Calculated properties

## cubic Sc6In2BO (Fm-3m)
DFT-r2SCAN results
shortest Sc–O bond length: 2.26 Å
shortest Sc–B bond length: 2.29 Å
shortest Sc–In bond length: 3.22 Å

## rhombohedral La8P3OTe4 (R-3m)
r²SCAN+rVV10 results
shortest La–O bond length: 2.81 Å
shortest La–P bond length: 2.93 Å
shortest La–Te bond length: 3.23 Å

## cubic PrMg3 (Fm-3m)
DFT-r2SCAN results
shortest Mg–Mg distance: 3.22 Å
shortest Pr–Mg bond length: 3.22 Å

## orthorhombic Ba4OS3 (Pmm2)
r²SCAN+rVV10 results
shortest Ba–O bond length: 2.52 Å
shortest Ba–S bond length: 3.08 Å

## monoclinic Ca4ErO(BO3)3 (Cm)
DFT-r2SCAN results
shortest B–O bond length: 1.37 Å
shortest Er–O bond length: 2.20 Å
shortest Ca–O bond length: 2.30 Å

## tetragonal FrGa3 (I-4m2)
DFT-r2SCAN results
shortest Ga–Ga distance: 2.48 Å
shortest Fr–Ga bond length: 3.76 Å
shortest Fr–Fr distance: 3.78 Å

## hexagonal Ce9Ni26P12 (P-6m2)
DFT-r2SCAN results
shortest Ni–P bond length: 2.15 Å
shortest Ni–Ni distance: 2.38 Å
shortest Ce–Ni bond length: 2.83 Å
shortest Ce–P bond length: 2.94 Å

## orthorhombic Fr2Se3 (Cmc21)
r²SCAN+rVV10 results
shortest Se–Se distance: 2.38 Å
shortest Fr–Se bond length: 3.64 Å

## monoclinic Pd8As2Se (C2/m)
DFT-r2SCAN results
shortest Pd–As bond length: 2.42 Å
shortest Pd–Se bond length: 2.61 Å

## monoclinic Pd6CuTe (C2/m)
DFT-r2SCAN results
shortest Pd–Cu bond length: 2.66 Å
shortest Pd–Pd distance: 2.66 Å
shortest Pd–Te bond length: 2.71 Å

## rhombohedral NaZnHSe (R-3m)
DFT-r2SCAN results
shortest Zn–H bond length: 1.61 Å
shortest Na–H bond length: 2.44 Å
shortest Zn–Se bond length: 2.48 Å
shortest Na–Se bond length: 3.01 Å

## orthorhombic CrRu5 (Amm2)
DFT-r2SCAN results
shortest Cr–Ru bond length: 2.62 Å
shortest Ru–Ru distance: 2.63 Å